HfSnO₄ (space group No. 65), +0.8% isotropic strain within the (001) plane by CHGNet 0.3.0+D3(BJ) (machine-learned potential) => atomic volume 12.6 A^3/atom